Calculated properties

Formula; Symmetry; System; Method; Remark; Vacancy trapping energy of interstitial sulfur neglecting zero-point energy (positive when trapping is favorable) [eV]; S–vacancy binding energy (relative to interstitial S, positive for attraction, with r2SCAN ZPE correction) [eV]
WC; P-6m2; S bound to the W vacancy, S adjacent to 2 C; RPBE on rescaled r2SCAN geometries; not checked against measurements; 5.28; 5.32
MoN; Pnma; S bound to the N vacancy, S coordinated by 6 Mo and 6 N; PBEsol on rescaled r2SCAN geometries; "not checked against measurements; the small cell strains the interstitial, raising its energy"; 4.12; 4.12
TiSi; Pnma; S bound to the Si vacancy, S coordinated by 7 Ti and 2 Si; r2SCAN+rVV10 on rescaled r2SCAN geometries; not checked against measurements; 5.65; 5.67